Calculated properties

hexagonal Ta-Ni compound TaNi5 [P-62m] by EAM (force field) -> G_VRH 76.84 GPa, polycrystalline Young's modulus (Hill) 203.1 GPa, elastic stiffness coefficient c11 315.9 GPa, elastic stiffness coefficient c12 157.7 GPa, elastic stiffness coefficient c13 119.7 GPa, elastic stiffness coefficient c33 287.2 GPa
RhGa2Al6 [P-62m] by MACE-MPA-0 (machine-learned potential) -> G_VRH 19.30 GPa, polycrystalline Young's modulus (Hill) 53.73 GPa, elastic stiffness coefficient c11 137.2 GPa, elastic stiffness coefficient c12 80.04 GPa, elastic stiffness coefficient c13 81.24 GPa, elastic stiffness coefficient c33 74.62 GPa
monoclinic NaAuTeSe2 [C2/c] by PBEsol -> G_VRH 6.04 GPa, polycrystalline Young's modulus (Hill) 16.85 GPa, Hill-averaged Poisson ratio 0.395, longitudinal wave speed c_L in a polycrystal 2.321 km/s, S-wave velocity of the polycrystalline material 0.966 km/s
Y2TaNbO8 [P2] by SevenNet-0 (machine-learned potential) -> G_VRH 59.14 GPa, polycrystalline Young's modulus (Hill) 153.7 GPa, Hill-averaged Poisson ratio 0.300, longitudinal wave speed c_L in a polycrystal 5.719 km/s, S-wave velocity of the polycrystalline material 3.059 km/s, Debye temperature from elastic constants 436.1 K
trigonal Ca-Pd-Au-Cd compound Ca2PdAu3Cd2 [P3m1] by MACE-MPA-0 (machine-learned potential) -> G_VRH 21.46 GPa, polycrystalline Young's modulus (Hill) 57.43 GPa, elastic stiffness coefficient c11 93.72 GPa, elastic stiffness coefficient c12 56.57 GPa, elastic stiffness coefficient c13 35.40 GPa, elastic stiffness coefficient c33 93.39 GPa
rhombohedral WCo4NiSi9 (tungsten cobalt nickel silicide) [R3m] by MACE-MPA-0 (machine-learned potential) -> G_VRH 68.94 GPa, polycrystalline Young's modulus (Hill) 183.8 GPa, elastic stiffness coefficient c11 281.8 GPa, elastic stiffness coefficient c12 137.5 GPa, elastic stiffness coefficient c13 126.3 GPa, elastic stiffness coefficient c33 307.9 GPa
monoclinic Mo-Ir-Au compound MoIrAu [P2_1/m] by MACE-MPA-0 (machine-learned potential) -> G_VRH 79.30 GPa, polycrystalline Young's modulus (Hill) 215.4 GPa, Hill-averaged Poisson ratio 0.358, longitudinal wave speed c_L in a polycrystal 4.574 km/s, S-wave velocity of the polycrystalline material 2.152 km/s, Debye temperature from elastic constants 288.1 K
hexagonal Ba2SrI6 (barium strontium iodide) [P-62m] by SevenNet-l3i5 (machine-learned potential) -> G_VRH 6.28 GPa, polycrystalline Young's modulus (Hill) 17.27 GPa, elastic stiffness coefficient c11 29.79 GPa, elastic stiffness coefficient c12 21.89 GPa, elastic stiffness coefficient c13 19.43 GPa, elastic stiffness coefficient c33 26.08 GPa
orthorhombic Mn-Ga compound Mn5Ga [Cmmm] by MACE-MPA-0 (machine-learned potential) (remark: doubtful: it relaxed to a cell whose proportions differ from the given one's by over 8%) -> G_VRH 74.07 GPa, polycrystalline Young's modulus (Hill) 192.4 GPa, Hill-averaged Poisson ratio 0.299, longitudinal wave speed c_L in a polycrystal 5.662 km/s, S-wave velocity of the polycrystalline material 3.032 km/s, Debye temperature from elastic constants 442.4 K
Ga2GeTe [Pmn21] by MACE-MPA-0 (machine-learned potential) -> G_VRH 17.65 GPa, polycrystalline Young's modulus (Hill) 46.17 GPa, frequency of the highest optical mode at Γ in the computed cell 230.3 1/cm, energy difference ΔE with respect to the I-42d ordered configuration 32.01 meV/atom, Hill-averaged Poisson ratio 0.308, longitudinal wave speed c_L in a polycrystal 3.511 km/s
orthorhombic RbTlLi2Cd2Te4 [C222] by PBEsol -> G_VRH 9.87 GPa, polycrystalline Young's modulus (Hill) 26.03 GPa, Hill-averaged Poisson ratio 0.318, longitudinal wave speed c_L in a polycrystal 2.528 km/s, S-wave velocity of the polycrystalline material 1.306 km/s
monoclinic Cu2GeSeS2 [Cc] by r2SCAN -> G_VRH 34.32 GPa, polycrystalline Young's modulus (Hill) 89.56 GPa, Hill-averaged Poisson ratio 0.305, longitudinal wave speed c_L in a polycrystal 4.984 km/s, S-wave velocity of the polycrystalline material 2.642 km/s
hexagonal NpCl3 (neptunium(III) chloride) [P6_3/m] by SevenNet-l3i5 (machine-learned potential) -> G_VRH 13.27 GPa, polycrystalline Young's modulus (Hill) 34.28 GPa, elastic stiffness coefficient c11 36.49 GPa, elastic stiffness coefficient c12 13.33 GPa, elastic stiffness coefficient c13 27.68 GPa, elastic stiffness coefficient c33 60.71 GPa
orthorhombic BaAl2B2O7 [Cmcm] by SevenNet-l3i5 (machine-learned potential) -> G_VRH 35.72 GPa, polycrystalline Young's modulus (Hill) 93.64 GPa, Hill-averaged Poisson ratio 0.311, longitudinal wave speed c_L in a polycrystal 5.980 km/s, S-wave velocity of the polycrystalline material 3.133 km/s, Debye temperature from elastic constants 451.3 K
tetragonal Zn2GeTiP4 [I-4] by SevenNet-0 (machine-learned potential) -> G_VRH 13.15 GPa, polycrystalline Young's modulus (Hill) 36.86 GPa, elastic stiffness coefficient c11 73.72 GPa, elastic stiffness coefficient c12 56.61 GPa, elastic stiffness coefficient c13 55.87 GPa, elastic stiffness coefficient c33 80.17 GPa
hexagonal Pt-Pd compound PtPd15 [P-6m2] by SevenNet-l3i5 (machine-learned potential) -> G_VRH 49.88 GPa, polycrystalline Young's modulus (Hill) 136.2 GPa, elastic stiffness coefficient c11 249.7 GPa, elastic stiffness coefficient c12 150.7 GPa, elastic stiffness coefficient c13 114.5 GPa, elastic stiffness coefficient c33 260.3 GPa
monoclinic Al5GaNP3As2 [Pm] by PET-OMAD-S (machine-learned potential) -> G_VRH 39.11 GPa, polycrystalline Young's modulus (Hill) 101.3 GPa, Hill-averaged Poisson ratio 0.295, empirical-model Hv 5.905 GPa, longitudinal wave speed c_L in a polycrystal 6.358 km/s, S-wave velocity of the polycrystalline material 3.426 km/s
monoclinic VNiSi3 (vanadium nickel silicide) [P2/m] by MACE-MPA-0 (machine-learned potential) -> G_VRH 46.56 GPa, polycrystalline Young's modulus (Hill) 122.6 GPa, Hill-averaged Poisson ratio 0.317, longitudinal wave speed c_L in a polycrystal 6.154 km/s, S-wave velocity of the polycrystalline material 3.186 km/s, Debye temperature from elastic constants 440.1 K
orthorhombic Ti3ZrC3 (titanium zirconium carbide) [Cmcm] by MACE-MPA-0 (machine-learned potential) -> G_VRH 124.7 GPa, polycrystalline Young's modulus (Hill) 309.9 GPa, Hill-averaged Poisson ratio 0.242, longitudinal wave speed c_L in a polycrystal 8.352 km/s, S-wave velocity of the polycrystalline material 4.870 km/s, Debye temperature from elastic constants 698.2 K
monoclinic Cs2PbZn2S4 (cesium lead zinc sulfide) [C2/m] by PET-OMat-S (machine-learned potential) -> G_VRH 14.98 GPa, polycrystalline Young's modulus (Hill) 37.78 GPa, Hill-averaged Poisson ratio 0.261, longitudinal wave speed c_L in a polycrystal 3.137 km/s, S-wave velocity of the polycrystalline material 1.784 km/s, Debye temperature from elastic constants 192.8 K
rhombohedral AsGaCl6 [R-3] by PBEsol -> G_VRH 23.41 GPa, polycrystalline Young's modulus (Hill) 56.82 GPa, elastic stiffness coefficient c11 56.40 GPa, elastic stiffness coefficient c12 9.50 GPa, elastic stiffness coefficient c13 25.38 GPa
monoclinic Cu-Ag-In compound Cu3Ag6In2 [C2/m], same cell size and shape as Au3Ag6In2 by MACE-MPA-0 (machine-learned potential) -> G_VRH 12.01 GPa, polycrystalline Young's modulus (Hill) 33.30 GPa, Hill-averaged Poisson ratio 0.387, longitudinal wave speed c_L in a polycrystal 2.742 km/s, S-wave velocity of the polycrystalline material 1.179 km/s, Debye temperature from elastic constants 149.6 K
monoclinic In3GaP2Sb2 [Pm] by MACE-MPA-0 (machine-learned potential) -> G_VRH 19.49 GPa, polycrystalline Young's modulus (Hill) 51.35 GPa, Hill-averaged Poisson ratio 0.317, empirical-model Hv 2.944 GPa, longitudinal wave speed c_L in a polycrystal 3.817 km/s, S-wave velocity of the polycrystalline material 1.975 km/s
rhombohedral MgGeO3 (magnesium metagermanate) [R3], ordered R3 structure with 88% unlike-atom pairs by SevenNet-0 (machine-learned potential) -> G_VRH 87.92 GPa, polycrystalline Young's modulus (Hill) 224.8 GPa, frequency of the highest optical mode at Γ in the computed cell 711.8 1/cm, relative energy taking the R-3 atomic ordering with 25% unlike-species pairs as zero 78.66 meV/atom, Hill-averaged Poisson ratio 0.279, longitudinal wave speed c_L in a polycrystal 7.682 km/s [observed: MgGeO3 (ilmenite structure, R-3): longitudinal speed of sound = 7.97 km/s (polycrystal)]
cubic Li3TaO4 (trilithium tantalate) [I-43m] by r2SCAN -> G_VRH 68.23 GPa, polycrystalline Young's modulus (Hill) 168.8 GPa, elastic stiffness coefficient c11 164.6 GPa, elastic stiffness coefficient c12 77.84 GPa, elastic stiffness coefficient c44 92.44 GPa
Zn2Hg2STe3 [R3m] by SevenNet-l3i5 (machine-learned potential) -> G_VRH 15.19 GPa, polycrystalline Young's modulus (Hill) 40.54 GPa, elastic stiffness coefficient c11 64.56 GPa, elastic stiffness coefficient c12 30.09 GPa, elastic stiffness coefficient c13 25.67 GPa, elastic stiffness coefficient c33 74.44 GPa
TlNa4Cl5 [Immm] by vdW-DF-cx -> G_VRH 12.35 GPa, polycrystalline Young's modulus (Hill) 31.58 GPa, Hill-averaged Poisson ratio 0.278, longitudinal wave speed c_L in a polycrystal 3.589 km/s, S-wave velocity of the polycrystalline material 1.990 km/s
orthorhombic W2Si3Ge [Amm2] by PET-OMAD-S (machine-learned potential) -> G_VRH 161.2 GPa, polycrystalline Young's modulus (Hill) 384.5 GPa, Hill-averaged Poisson ratio 0.192, longitudinal wave speed c_L in a polycrystal 6.333 km/s, S-wave velocity of the polycrystalline material 3.909 km/s, Debye temperature from elastic constants 535.8 K
trigonal FrKNaSb (francium potassium sodium antimonide) [P-3m1] by PBEsol -> G_VRH 7.49 GPa, polycrystalline Young's modulus (Hill) 18.48 GPa, elastic stiffness coefficient c11 27.78 GPa, elastic stiffness coefficient c12 8.75 GPa, elastic stiffness coefficient c13 7.74 GPa
Ti2Ru8Zn3InGa2 [I4/mmm] by PET-OMat-S (machine-learned potential) -> G_VRH 72.44 GPa, polycrystalline Young's modulus (Hill) 192.6 GPa, elastic stiffness coefficient c11 251.6 GPa, elastic stiffness coefficient c12 152.7 GPa, elastic stiffness coefficient c13 159.0 GPa, elastic stiffness coefficient c33 249.0 GPa
orthorhombic Pt-Cu-Al compound Pt5Cu2Al7 [Cmmm] by PET-OMat-S (machine-learned potential) -> G_VRH 43.91 GPa, polycrystalline Young's modulus (Hill) 120.7 GPa, Hill-averaged Poisson ratio 0.374, longitudinal wave speed c_L in a polycrystal 4.524 km/s, S-wave velocity of the polycrystalline material 2.028 km/s, Debye temperature from elastic constants 280.3 K
rhombohedral CdZn2S2Se [R3m] by PET-OMAD-S (machine-learned potential) -> G_VRH 25.15 GPa, polycrystalline Young's modulus (Hill) 66.76 GPa, elastic stiffness coefficient c11 96.21 GPa, elastic stiffness coefficient c12 48.10 GPa, elastic stiffness coefficient c13 41.39 GPa, elastic stiffness coefficient c33 128.3 GPa